With r²SCAN, we obtain for the P–H complex (P_N–H_i) in gallium nitride (most favourable atomic arrangement for each defect charge) (remark: not checked against measurements) a relaxation volume for q = -1, EF at the VBM of 18.2 Å³, a relaxation volume (charge state -1, electron reservoir at the CBM) of 12.5 Å³, a dΔE_f/dε for (001) in-plane biaxial strain (positive in tension), q = -1, εF = 0 at the VBM of -274 meV/%, a dE_f/dε for uniaxial stress ∥ [100] (ε > 0 in tension, q = -1, EF = E_VBM, min. over orientations) of -95 meV/% and a maximum strain derivative of the defect formation energy over orientations, uniaxial tension along [100], charge state -1, Fermi level at the VBM of -91 meV/%. Calculations on interstitial Zn in MgO [Fm-3m] (in the lowest form on its migration path) with r²SCAN (remark: not checked against measurements) yield a relaxation volume for q = +2, EF at the VBM of 24.1 Å³ and a relaxation volume (charge state +2, electron reservoir at the CBM) of 43.7 Å³. With r²SCAN, we obtain for W substituting for Ni (W_Ni) in nickel monosilicide [Pnma] a point-defect relaxation volume from a 192-site supercell calculation of 8.6 Å³, a shortest defect–Si distance of 2.36 angstrom, an off-center displacement of the W defect atom of 0.16 angstrom and a Bader charge on the W point-defect atom of 0.13 e. Calculations on the B–C complex (B_Si–C_Si) in β-silicon nitride [P63/m] (most favourable atomic arrangement for each defect charge) with r²SCAN (remark: not checked against measurements) yield a relaxation volume in charge state 0 of -11.4 Å³. With HSE, we obtain for Si substituting for Hf (Si_Hf) in ferroelectric orthorhombic hafnium oxide (most favourable atomic arrangement for each defect charge) (remark: not checked against measurements) a relaxation volume in charge state 0 of -2.6 Å³, a dE_f/dε for biaxial strain in the (001) plane, tension positive, q = 0 of 2 meV/% and a slope of defect formation energy vs. axial tensile strain, uniaxial stress in the [100] direction, q = 0 of -82 meV/%. Calculations on Si substituting for Ni (Si_Ni) in B2 nickel monoaluminide [Pm-3m] with GGA-PBEsol (remark: not checked against measurements) yield an Ω_rel of 5.0 Å³, a rate of change of formation energy with (001) in-plane biaxial tensile strain of -37 meV/% and a ∂E_form/∂ε for [100] uniaxial loading with free lateral relaxation, tensile strain positive of -11 meV/%. With DD-r²SCAN, we obtain for Hf on Sn's site in rutile SnO2 [P42/mnm] (in its lowest form at each charge) (remark: not checked against measurements) a relaxation volume in charge state 0 of 2.2 Å³, a dE_f/dε for biaxial strain in the (001) plane, tension positive, q = 0 of -35 meV/% and a slope of defect formation energy vs. axial tensile strain, uniaxial stress in the [100] direction, q = 0 of -7 meV/%. Calculations on the Si–vacancy complex (Si_In–Vac_In) in bixbyite indium oxide [Ia-3] (most favourable atomic arrangement for each defect charge) with DD-r²SCAN (remark: not checked against measurements) yield a relaxation volume for q = -2, EF at the VBM of 1.2 Å³, a relaxation volume (charge state -2, electron reservoir at the CBM) of -10.2 Å³, a minimum dE_f/dε over defect orientations for biaxial tensile strain in the (001) plane, q = -2, EF at the VBM of -113 meV/%, a largest (most positive) strain derivative of the formation energy among defect orientations, (001) biaxial tension, charge state -2, Fermi level at the valence band maximum of 51 meV/%, a dE_f/dε for uniaxial stress ∥ [110] (ε > 0 in tension, q = -2, EF = E_VBM, min. over orientations) of -140 meV/% and a maximum strain derivative of the defect formation energy over orientations, uniaxial tension along [110], charge state -2, Fermi level at the VBM of 98 meV/%. Calculations on Os on Si's site in 4H-SiC [P63mc] (in its lowest form at each charge) with DD-r²SCAN (remark: not checked against measurements) yield a relaxation volume for q = +1, EF at the VBM of 5.6 Å³, a relaxation volume (charge state +1, electron reservoir at the CBM) of 6.1 Å³, a dΔE_f/dε for (001) in-plane biaxial strain (positive in tension), q = +1, εF = 0 at the VBM of -199 meV/%, a dE_f/dε for uniaxial stress ∥ [100] (ε > 0 in tension, q = +1, EF = E_VBM, min. over orientations) of -84 meV/% and a maximum strain derivative of the defect formation energy over orientations, uniaxial tension along [100], charge state +1, Fermi level at the VBM of -70 meV/%. With HSE, we obtain for the Al–vacancy complex (Al_La–Vac_O) in hexagonal lanthanum oxide [P-3m1] (most favourable atomic arrangement for each defect charge) (remark: not checked against measurements) a relaxation volume for q = +2, EF at the VBM of -1.2 Å³, a relaxation volume (charge state +2, electron reservoir at the CBM) of 0.5 Å³, a dΔE_f/dε for (001) in-plane biaxial strain (positive in tension), q = +2, εF = 0 at the VBM of 225 meV/%, a dE_f/dε for uniaxial stress ∥ [100] (ε > 0 in tension, q = +2, EF = E_VBM, min. over orientations) of -19 meV/% and a maximum strain derivative of the defect formation energy over orientations, uniaxial tension along [100], charge state +2, Fermi level at the VBM of 70 meV/%. Calculations on Co at an interstitial site (Co_i) in germanium (most favourable atomic arrangement for each defect charge) with HSE yield a relaxation volume for q = +1, EF at the VBM of 8.1 Å³, a relaxation volume (charge state +1, electron reservoir at the CBM) of 16.2 Å³, a dΔE_f/dε for (001) in-plane biaxial strain (positive in tension), q = +1, εF = 0 at the VBM of -48 meV/% and a slope of defect formation energy vs. tensile strain, uniaxial stress along [110], charge +1, Fermi level at the valence band edge of -23 meV/%. Calculations on Nb at an interstitial site (Nb_i) in silicon (most favourable atomic arrangement for each defect charge) with r²SCAN yield a relaxation volume for q = -1, EF at the VBM of 4.8 Å³, a relaxation volume (charge state -1, electron reservoir at the CBM) of 7.6 Å³, a dΔE_f/dε for (001) in-plane biaxial strain (positive in tension), q = -1, εF = 0 at the VBM of -37 meV/% and a slope of defect formation energy vs. tensile strain, uniaxial stress along [110], charge -1, Fermi level at the valence band edge of -17 meV/%. Calculations on Co substituting for Hf (Co_Hf) in HZO [Pc] (ordered alloy, lowest-energy configuration for each charge state) with r²SCAN (remark: not checked against measurements) yield a relaxation volume for q = -2, EF at the VBM of 2.4 Å³ and a relaxation volume (charge state -2, electron reservoir at the CBM) of -1.8 Å³. With HSE, we obtain for the C–C complex (C_O–C_O) in beta-gallium oxide [C2/m] (most favourable atomic arrangement for each defect charge) (remark: not checked against measurements) a relaxation volume for q = +2, EF at the VBM of 8.9 Å³, a relaxation volume (charge state +2, electron reservoir at the CBM) of 23.7 Å³, a dΔE_f/dε for (001) in-plane biaxial strain (positive in tension), q = +2, εF = 0 at the VBM of -59 meV/% and a slope of defect formation energy vs. tensile strain, uniaxial stress along [100], charge +2, Fermi level at the valence band edge of 57 meV/%. With HSE, we obtain for Re on Zr's site in monoclinic ZrO2 [P21/c] (in its lowest form at each charge) (remark: not checked against measurements) a relaxation volume for q = +2, EF at the VBM of -5.1 Å³ and a relaxation volume (charge state +2, electron reservoir at the CBM) of -6.3 Å³. Calculations on a substitutional O dopant (O_C) in diamond (carbon) (most favourable atomic arrangement for each defect charge) with HSE yield a relaxation volume for q = +1, EF at the VBM of 2.6 Å³, a relaxation volume (charge state +1, electron reservoir at the CBM) of 3.5 Å³, a dΔE_f/dε for (001) in-plane biaxial strain (positive in tension), q = +1, εF = 0 at the VBM of -135 meV/%, a dE_f/dε for uniaxial stress ∥ [110] (ε > 0 in tension, q = +1, EF = E_VBM, min. over orientations) of -143 meV/% and a maximum strain derivative of the defect formation energy over orientations, uniaxial tension along [110], charge state +1, Fermi level at the VBM of 10 meV/%. With r²SCAN, we obtain for F on O's site next to interstitial H in HfSiO4 [I41/amd] (in its lowest form at each charge) (remark: the pair may not be bound; not checked against measurements) a relaxation volume for q = +2, EF at the VBM of 3.4 Å³, a relaxation volume (charge state +2, electron reservoir at the CBM) of 11.4 Å³, a dΔE_f/dε for (001) in-plane biaxial strain (positive in tension), q = +2, εF = 0 at the VBM of -56 meV/%, a dE_f/dε for uniaxial stress ∥ [100] (ε > 0 in tension, q = +2, EF = E_VBM, min. over orientations) of -27 meV/% and a maximum strain derivative of the defect formation energy over orientations, uniaxial tension along [100], charge state +2, Fermi level at the VBM of -26 meV/%. Calculations on a vacancy of Al next to a vacancy of As in zinc-blende AlAs [F-43m] (in its lowest form at each charge) with DD-r²SCAN (remark: not checked against measurements) yield a relaxation volume in charge state 0 of 0.4 Å³, a dE_f/dε for biaxial strain in the (001) plane, tension positive, q = 0 of -2 meV/%, a strain sensitivity of the defect formation energy under [110] uniaxial tensile stress, signed minimum over orientations (q = 0) of -18 meV/% and a dE_f/dε for uniaxial stress ∥ [110] (ε > 0 in tension, q = 0, max. over orientations) of 16 meV/%. Calculations on interstitial H in NbSi2 [P6222] with r²SCAN yield a point-defect relaxation volume from a 243-site supercell calculation of 2.4 Å³, a shortest defect–Si distance of 1.86 angstrom and a Bader charge on the H point-defect atom of -0.60 e. Calculations on a Zn antisite on the Ga site (Zn_Ga) in IGZO [P2/m] (cation-ordered structure, lowest-energy configuration for each charge state) with DD-r²SCAN (remark: not checked against measurements) yield a relaxation volume for q = +1, EF at the VBM of 7.6 Å³ and a relaxation volume (charge state +1, electron reservoir at the CBM) of 11.3 Å³. With RPBE, we obtain for F at an interstitial site (F_i) in gold (minimum-energy geometry along the jump path) (remark: the same calculation in PBEsol missed its lab check) an Ω_rel of 21.2 Å³. With r²SCAN, we obtain for a substitutional Pt dopant (Pt_Ru) in ruthenium (remark: the same calculation in PBEsol missed its lab check) an Ω_rel of 1.6 Å³, a rate of change of formation energy with (001) in-plane biaxial tensile strain of -38 meV/% and a ∂E_form/∂ε for [100] uniaxial loading with free lateral relaxation, tensile strain positive of -14 meV/%. With DD-r²SCAN, we obtain for the vacancy–H complex (Vac_Al–H_i) in α-alumina [R-3c] (most favourable atomic arrangement for each defect charge) (remark: not checked against measurements) a relaxation volume for q = -1, EF at the VBM of 3.6 Å³ and a relaxation volume (charge state -1, electron reservoir at the CBM) of -4.5 Å³. Calculations on O at an interstitial site (O_i) in gallium arsenide (most favourable atomic arrangement for each defect charge) with DD-r²SCAN yield a relaxation volume in charge state 0 of 13.2 Å³, a biaxial strain coefficient of the defect formation energy ((001) plane, tensile positive), lowest value over all orientations, charge state 0 of -75 meV/%, an upper bound over defect orientations of the formation energy change per unit tensile biaxial strain in the (001) plane, defect charge 0 of -65 meV/%, a strain sensitivity of the defect formation energy under [110] uniaxial tensile stress, signed minimum over orientations (q = 0) of -74 meV/% and a dE_f/dε for uniaxial stress ∥ [110] (ε > 0 in tension, q = 0, max. over orientations) of 3 meV/%. With DD-r²SCAN, we obtain for P substituting for Si (P_Si) in zinc-blende GeSi (ordered alloy, lowest-energy configuration for each charge state) (remark: the same atoms are lower as another defect; not checked against measurements) a relaxation volume for q = +1, EF at the VBM of -0.8 Å³, a relaxation volume (charge state +1, electron reservoir at the CBM) of -3.4 Å³, a dΔE_f/dε for (001) in-plane biaxial strain (positive in tension), q = +1, εF = 0 at the VBM of 5 meV/% and a slope of defect formation energy vs. tensile strain, uniaxial stress along [110], charge +1, Fermi level at the valence band edge of 3 meV/%. With r²SCAN, we obtain for B substituting for Si (B_Si) in quartz (silica) [P3221] (most favourable atomic arrangement for each defect charge) (remark: not checked against measurements) a relaxation volume in charge state 0 of -5.6 Å³. Calculations on C_i migration in ruthenium aluminide [Pm-3m] (rate-limiting transition state for 3D diffusion, C with 2 Ru and 2 Al neighbors) with r²SCAN (remark: rough, from a coarse k-mesh) yield an Ω_rel of 10.9 Å³. With RPBE, we obtain for a substitutional S dopant (S_Fe) in bcc iron (remark: this method missed its lab check) an Ω_rel of 3.1 Å³, a rate of change of formation energy with (110) in-plane biaxial tensile strain of -39 meV/% and a ∂E_form/∂ε for [100] uniaxial loading with free lateral relaxation, tensile strain positive of -10 meV/%. With GGA-PBEsol, we obtain for the vacancy (Vac_Al) in aluminum (remark: this method missed its lab check) an Ω_rel of -5.3 Å³, a rate of change of formation energy with (111) in-plane biaxial tensile strain of 30 meV/% and a ∂E_form/∂ε for [100] uniaxial loading with free lateral relaxation, tensile strain positive of 8 meV/%. Calculations on Sb substituting for Si (Sb_Si) in α-molybdenum disilicide [I4/mmm] with RPBE (remark: not checked against measurements) yield an Ω_rel of 10.0 Å³, a rate of change of formation energy with (001) in-plane biaxial tensile strain of -217 meV/% and a ∂E_form/∂ε for [100] uniaxial loading with free lateral relaxation, tensile strain positive of -82 meV/%. Calculations on Re on Nb's site next to a vacancy of Nb in Nb [Im-3m] (in the lowest form on its migration path) with RPBE (remark: the same calculation in PBEsol missed its lab check) yield an Ω_rel of -12.0 Å³. Calculations on Ir substituting for Ti (Ir_Ti) in titanium nitride with RPBE (remark: not checked against measurements) yield an Ω_rel of 2.3 Å³, a rate of change of formation energy with (001) in-plane biaxial tensile strain of -59 meV/% and a ∂E_form/∂ε for [100] uniaxial loading with free lateral relaxation, tensile strain positive of -24 meV/%.